[HSE] SiGe (R-3m), +1.5% biaxial strain in the (0001) plane: computed bandgap = 0.93 eV; vs measured: Si0.5Ge0.5 (alloy, amorphous): optical gap = 1.45 eV (film, hydrogenated a-Si,Ge:H, about 50 at.% Ge, glow discharge, Tauc plot)
[r²SCAN] La2TaSbO8 (Cm, no. 8), (010) biaxial strain, ε = +1%: computed bandgap = 3.71 eV
[PBE0] sodium cadmium phosphide NaCdP (P63mc, no. 186): computed bandgap = 1.62 eV
[revPBE] niobium titanium carbide Nb2TiC3 (P-3m1, no. 164): computed bandgap = 0.00 eV
[GGA-PBEsol] In2TeS (P2/m): computed bandgap = 0.36 eV
[r²SCAN] zirconium titanium nitride ZrTi2N3 (C2/m, no. 12): computed bandgap = 0.00 eV
[PBE+SOC] Ru3SiGe4 (P3m1, no. 156): computed bandgap = 0.00 eV
[HSE03] rock salt CsH: computed bandgap = 2.93 eV; vs measured: band gap = 4.4 eV (at zero pressure)